Simulation summary

TlAlSiO4 [Pnma, no. 62] / DFT-r2SCAN / shear elastic modulus 34 GPa / elastic modulus 87 GPa
Ag2CdSiTeS3 [Cm] / r2SCAN+rVV10 / mass density 5.07 g/cm³ / formation energy ΔE_cp relative to the most competing phases 79 meV atom⁻¹ / cohesive energy 3.47 eV per atom
Ca2FeAlPO3 [P4/nmm] / DFT-HSE06 / computed band-gap energy 0.67 eV
LiNiC3O6 [P-31m, no. 162] / r2SCAN+U / shear elastic modulus 5 GPa / elastic modulus 14 GPa
Zr3TiO8 [I-42m] / r2SCAN+rVV10 / formation energy per atom -3.68 eV per atom
La2MgSnO6 [P2_1/c, no. 14] / r2SCAN, from the elastic constants / compressional wave speed in the polycrystal 6.17 km s⁻¹ / v_t (polycrystal) 3.43 km s⁻¹ / elastic Debye temperature 483 K
In2GeSe [I-42d] / DFT-r2SCAN / formation energy per atom -0.34 eV per atom
In3Se2 [R-3m, no. 166] / r2SCAN+rVV10 / shear elastic modulus 14 GPa / elastic modulus 36 GPa